Calculated properties

Calculations on Be3CaO4 (I-42m) with DFT-PBE yield a modulus of rigidity (Hill average) of 56.60 GPa, an isotropic Young's modulus in the Voigt–Reuss–Hill (VRH) scheme of 150.3 GPa, a c11 of 267.6 GPa, a c12 of 118.4 GPa and a c13 of 131.0 GPa.